Simulation summary

| Compound | Symmetry | System | Functional | Remark | Result |
|---|---|---|---|---|---|
| bare W(110) | - | reaction HfCp(NMe2)3 → C11H22HfN3* + H* (by C-H scission; HfCp(NMe2)3 = (cyclopentadienyl)tris(dimethylamido)hafnium) at a full inhibitor layer of benzenethiol (bound by PhSH → C6H5* + S* + ½ H2; 2.0 per nm²), less one molecule per cell,, 1.48 nm² cell, gas at 10 Pa | transition-state theory on optB88-vdW//r²SCAN+rVV10 | not checked against measurements; with estimated vibrations | activation energy for reaction out of the adsorbed state from the Arrhenius equation at 250 °C 0.50 eV; log10 of the surface reaction rate constant relative to the adsorbed state, k in s⁻¹, T = 250 °C 8.3; common logarithm of the rate coefficient for the reverse process (per second) at 250 °C 5.0; decadic logarithm of the reaction probability per incident molecule at 250 °C -1.9 |
| parallel bilayer of MoS2 with its upper layer shifted 1/6 of the cell's long diagonal from AbA AbA stacking | - | under a vertical pressure of 2 GPa, sites lettered from the bottom, anions in capitals, AbA BcB is at 1/3 | r²SCAN+rVV10 | not checked against measurements | H − H(AbA BcB) 79.55 meV per unit cell; distance from the top atomic plane of the lower layer to the bottom atomic plane of the upper layer 3.228 Å; out-of-plane potential difference (top minus bottom, in vacuum) -15.0 mV |
| reaction SiF3(SH)(g) + e⁻ → SiF2(SH)(g) + F⁻(g) | - | - | r²SCAN-D4//ωB97X-D3(BJ) | not checked against measurements | 0 K thermochemical limit for the reaction 3.40 eV |
| amorphous In-Ga-Zn oxide (In:Ga:Zn = 2:1:1) | - | O atom (bonded to 1 In and 2 Ga; 2.85 Å from the defect) at interstitial H (charge -1; as H on metal; nearest metals In at 1.8 Å, Ga at 2.4 Å, In at 2.6 Å, In at 3.2 Å and Zn at 3.4 Å) | DFT-r2SCAN | such values missed their lab check; a learned potential made the glass; usually not the lowest form at this charge; includes a lasting rearrangement of the glass | ¹⁷O quadrupolar coupling constant C_Q 6.56 MHz; EFG tensor asymmetry 0.22 |
| defect complex of N_O and H near the interface of amorphous HfO2 on amorphous InGaZn4O7 | - | z = 2.7 Å into amorphous InGaZn4O7, with z = 0 at interface 1 | DFT-HSE06 | one site in one model; the glass itself may hold the carrier; the passivant doesn't stay bonded at the defect; includes a wider rearrangement of the stack; this method missed its lab check | trap energy E_T − E_V for the +4/0 transition, with respect to the a-InGaZn4O7 valence band 1.58 eV |
| Al6Re | Cmcm | random substitution of rhenium by aluminum, c = 6.1/100 per lattice site, or 43% relative to Re sites only | DFT-PBEsol | the perfect host distorts too | DOS at E_F 0.37 states/(eV atom) |
| rutile TiO2–HfO2 with (100) superlattice ordering | - | P2 structure, 5/1 cation layers per period, no external stress, axes as in undistorted rutile | DFT-PBEsol | not checked against measurements; the rutile cell can't hold a distortion that may lower it | lattice parameter a 4.632 Å; unit-cell edge length b 4.627 Å; cell parameter along the c axis 3.003 Å; V/Z 32.18 Å³; max. cell-angle deviation from 90° 0.1 degrees |
| O vacancy–F complex near the amorphous Al2O3/bixbyite In2O3(001) interface | - | 4.7 Å past interface 1 into the bixbyite In2O3 | DFT-r2SCAN | one site in one model; not checked against measurements | binding energy (positive if bound) relative to interstitial F 7.2 Å into the bixbyite In2O3 (Fermi level at the VBM of bixbyite In2O3) 2.18 eV; binding energy (positive if bound) relative to interstitial F 7.2 Å into the bixbyite In2O3 (Fermi level at mid-gap of bixbyite In2O3) 3.29 eV; binding energy (positive if bound) relative to interstitial F 7.2 Å into the bixbyite In2O3 (Fermi level at the CBM of bixbyite In2O3) 3.29 eV |
| CH2OH(ads) → CH2(ads) + OH(ads) on Al3Ti(110) with Al termination | - | - | harmonic transition-state theory on RPBE//rev-vdW-DF2 | - | log10 of the rate constant of the forward reaction in s⁻¹ at 200 °C 5.4; log10 of the rate constant of the forward reaction in s⁻¹ at 300 °C 6.7; log10 of the rate constant of the forward reaction in s⁻¹ at 400 °C 7.6; lg(k_rev/s⁻¹) at 300 °C, site-normalised, unit coverages -5.1 |
| pristine Mo(110) | - | W atom (in Cl3W; bonded to 3 Cl, and to 3 Mo of the surface) of the adsorbed product of the step WCl4* → WCl3* + Cl* (earlier: WCl5 dissociates at its bond to Cl), coverage 0.89 × 10¹⁴ cm⁻² | RPBE ΔSCF on r²SCAN+rVV10 geometries | not checked against measurements; the product may have lower forms; less sure for a transition metal in a compound | tungsten 4f7/2 core-electron binding energy shift (ΔCEBE) from W bonded to 6 F in gaseous WF6, after addition of the work function of the surface without adsorbate -9.51 eV |
| NiAl | Pm-3m | free-standing 1.21 nm thick (110) film, 6 atomic layers, with 8.6 F atoms/nm² adsorbed in an ordered layer on the top face, 300 K, current along [001] | DFT-r2SCAN | not checked against measurements | Sharvin conductance per unit width 13.7 G₀/nm; ballistic conductance normalised to cross-sectional area 0.875 ×10¹⁵ S/m²; ballistic conductance per unit area normalised by its bulk value 0.886; conductivity relative to bulk at the same constant relaxation time 0.568; ballistic conductance relative to the clean film along the same crystal direction 0.878 |
| Fe3Al2Si4 | Cmcm | r2SCAN-relaxed structure, a < c < b | DFT-PBEsol | - | specific Sharvin conductance, (111) plane 0.490 ×10¹⁵ S/m² |
| gaseous InMe(OH) | - | name: hydroxo(methyl)indium | ωB97M-V//ωB97X-D3(BJ) | - | In 5s weight in the hole orbital created by vertical ionization 34 %; In 5p weight in the hole orbital created by vertical ionization 26 %; C 2p weight in the hole orbital created by vertical ionization 18 %; O 2p weight in the hole orbital created by vertical ionization 11 %; contribution from outside the free atoms' occupied shells to the orbital emptied by vertical ionisation 7 %; r_rms (ionized orbital, vertical ionization) 2.0 Å |
| the gas-phase dissociative ionization e⁻ + MoCpCl(CO)2 → MoCl(CO)2⁺ + Cp + 2 e⁻ | - | - | PBE0-D3(BJ)//ωB97X-D3(BJ) | not checked against measurements; a ground state's spin is unsure | 0 K thermochemical limit for the reaction 11.83 eV |
| InGaZnO4 (amorphous, low density, 4.75 g/cm³) | - | O atom (bonded to 2 In and 1 Ga; 3.47 Å from the defect) at an O vacancy holding one H (charge -1; as H on metal; the missing O was bonded to 3 In; nearest metals In at 1.6 Å, In at 1.9 Å, In at 2.1 Å, Zn at 3.0 Å and Zn at 3.3 Å) | DFT-r2SCAN | such values missed their lab check; a learned potential made the glass; it may ionize in a larger cell; metals trap two of the electrons, and in HSE06 such forms are almost never as stable as charge +1 | ¹⁷O quadrupolar coupling constant C_Q 5.19 MHz; EFG tensor asymmetry 0.07 |
| beta-Si3N4 | P6_3/m | zinc in an interstitial position, in the q = +2 charge state | DFT-r2SCAN | rough, as an atom is too loosely held to be harmonic | minimum principal value of the onsite force-constant tensor Φ_ii of the zinc atom 1.3 eV/Å²; intermediate principal value of the onsite force-constant tensor Φ_ii of the zinc atom 7.4 eV/Å²; on-site spring constant k_max of zinc in the direction of greatest stiffness 7.4 eV/Å² |